First-principles data

MACE-MPA-0 (machine-learned potential) predicts that Sn4LiKBr10 in I422, no. 97 has a lowest optical phonon at the zone centre (negative if imaginary) of -150.9 cm⁻¹.
SevenNet-l3i5 (machine-learned potential) predicts that V4HfC5 in R-3m, no. 166 has a lowest optical phonon at the zone centre (negative if imaginary) of 39.18 cm⁻¹.
EAM (force field) predicts that Pd2Co3Fe3 in Fmmm, no. 69 has a lowest optical phonon at the zone centre (negative if imaginary) of 77.49 cm⁻¹.
PET-MAD-S 1.6 (machine-learned potential) predicts that NbBaF6 in Fm-3m, no. 225 has a lowest optical phonon at the zone centre (negative if imaginary) of -44.30 cm⁻¹.
r2SCAN+D3(BJ) predicts that C8H6Te2 in P21/c, no. 14 has a lowest optical phonon at the zone centre (negative if imaginary) of 29.71 cm⁻¹.
r2SCAN predicts that GaRh2YSi in P4/nmm, no. 129 has a lowest optical phonon at the zone centre (negative if imaginary) of 72.02 cm⁻¹.
PET-OMat-S (machine-learned potential) predicts that ZnPb3S4 in P-43m, no. 215 has a lowest optical phonon at the zone centre (negative if imaginary) of 36.07 cm⁻¹.
r2SCAN predicts that Ni2PtCo3Fe2 in Cmmm, no. 65 has a lowest optical phonon at the zone centre (negative if imaginary) of 129.3 cm⁻¹.